| crystal | space group | functional | result |
|---|---|---|---|
| Ge1 O1 S2 Sr1 | #19 | r2SCAN shifted to the HSE06 gap | refractive index for 589 nm light polarised parallel to the a-axis 1.98; n_b(589 nm) 2.11; refractive index n in the crystallographic c direction at λ = 589 nm 2.09 |
| Ca1 Ni1 S3 U1 | #63 | r2SCAN shifted to the HSE06 gap | refractive index for 589 nm light polarised parallel to the a-axis 2.82; n_b(589 nm) 3.05; refractive index n in the crystallographic c direction at λ = 589 nm 3.42 |
| PbAl12O19 (lead hexaaluminate) | #194 | r2SCAN shifted to the HSE06 gap with spin–orbit coupling | ordinary-ray index of refraction at a wavelength of 589 nm 1.86; refractive index n in the crystallographic c direction at λ = 589 nm 1.83 |
| Na3Am2(BO3)3 | Amm2 | r2SCAN shifted to the HSE06 gap | refractive index for 589 nm light polarised parallel to the a-axis 1.75; n_b(589 nm) 1.74; refractive index n in the crystallographic c direction at λ = 589 nm 1.73 |